Calculated properties

When interstitial H in BaCaO2 [Pnma] (in the growth that favours it most) is calculated with r2SCAN with HSE06 band edges (remark: further charges may be stable), the formation energy (charge +1, Fermi level at VBM) is -1.23 eV and the formation energy (charge -1, Fermi level at VBM) is 4.23 eV.
We ran r2SCAN+rVV10 with HSE06 band edges on F_S in rhombohedral HgCdSeS [R3m, #160] (in the growth limit that most favours this defect) and found that its formation energy (charge +1, Fermi level at VBM) is 0.50 eV, its formation energy (charge 0, Fermi level at VBM) is 1.18 eV and its formation energy (charge -1, Fermi level at VBM) is 2.04 eV.
We ran r2SCAN with HSE06 band edges on Er_Bi in trigonal Bi2In4S9 [P-3c1, #165] (in the growth limit that most favours this defect) and found that its formation energy (charge +3, Fermi level at VBM) is 0.75 eV, its formation energy (charge +2, Fermi level at VBM) is 0.60 eV, its formation energy (charge 0, Fermi level at VBM) is 0.05 eV, its formation energy (charge -1, Fermi level at VBM) is 2.20 eV and its formation energy (charge -2, Fermi level at VBM) is 4.42 eV.
We ran r2SCAN with HSE06 band edges on N_Se in orthorhombic CuAlSeS [I212121, #24] (in the growth limit that most favours this defect) (remark: further charges may be stable) and found that its formation energy (charge 0, Fermi level at VBM) is 2.22 eV and its formation energy (charge -1, Fermi level at VBM) is 2.81 eV.